Computed values

r²SCAN+SOC run on Au2AgCuIn (11-20) surface (R3m), slab thickness = 8.9 Å finished: work function = 4.38 eV
PBEsol run on Zn2GeO4 (I41/amd), Si replacing Ge (Si_Ge), site fraction 1/4 finished: substitution energy = -2.93 eV
PBEsol+D3 run on CdSnO3 (R3c) (remark: doubtful: it includes the strain energy of another functional's geometry) finished: formation energy = -1.54 eV per atom
PBEsol run on Y4Pd2Ag (R-3m) finished: volume = 23.8 Å³ per atom
PBEsol run on NbVInC (P-3m1), Zr replacing Nb (Zr_Nb), site fraction 1/8 finished: density of states within about 0.4 eV of the Fermi level = 0.576 states/eV per atom
PBEsol run on Cr2Ti2WC5 (R-3m), Bi replacing W (Bi_W), site fraction 1/4 finished: substitution energy = 8.02 eV
PBEsol+DMFT run on TaCo4Ag (F-43m), Au replacing Ag (Au_Ag), site fraction 1/4 finished: largest lasting moment of a d shell in the paramagnet = 0.435 μB, largest instantaneous moment of a d shell = 1.491 μB
PBEsol run on SbFeO2F2 (C2/c), Ge replacing Sb (Ge_Sb), site fraction 1/6 (remark: doubtful) finished: net spin moment of the cell = 0.023 μB, largest spin moment on one atom = 3.838 μB
HSE06 run on MgTi5N6 (C2/m), Bi substituting for Ti (site 1 of 3), 1 in 15 finished: density of states within about 0.4 eV of the Fermi level = 0.180 states/eV per atom
r²SCAN run on NiAs-type TiSe, Mn replacing Ti (Mn_Ti), site fraction 1/18 finished: substitution energy = 0.15 eV
HSE06 run on La3Cu (110) surface (P4/mmm), slab thickness = 12.8 Å finished: calculated band gap = 0.00 eV
SevenNet-0 (machine-learned potential) run on PtGaSi (F-43m), neutral vacancy on the Ga sublattice (V_Ga), 48-atom supercell, elemental reference states finished: formation energy = 0.94 eV
SevenNet-0 (machine-learned potential) run on Zr4GaSi (101) surface (P4/mcc), slab thickness = 8.3 Å finished: surface energy = 1.69 J/m²
r²SCAN run on Ti6PdIn (Pm-3), neutral vacancy on the In sublattice (V_In), 32-atom simulation cell finished: mean outward shift of the defect site's first shell of neighbours = -0.023 Å, largest shift of a host atom = 0.023 Å
r²SCAN run on Sr2P (10-11) surface (R-3m), slab thickness = 11.2 Å finished: work function = 2.23 eV
r²SCAN run on CuAl4 (R-3m) finished: calculated band gap = 0.00 eV